First-principles data

| compound | system | theory | remark | activation barrier from reactants adsorbed at infinite separation [eV] |
|---|---|---|---|---|
| reaction Ru(dmbd)(CO)3* + O* → Ru(CH3C(CH)C(CH2)CH3)(CO)3* + OH* on Ru(0001) precovered with 5.0 O per nm² | 1.59 nm² cell, dmbd: 2,3-dimethylbutadiene | RPBE//rev-vdW-DF2 | - | 1.48 |
| surface step CH3C(CH)(CH3)NH2* + O* → CH3C(C)(CH3)NH2* + OH* on the (110) face of molybdenum | - | r²SCAN+rVV10//rev-vdW-DF2 | the same calculation in rev-vdW-DF2 missed its lab check | 1.34 |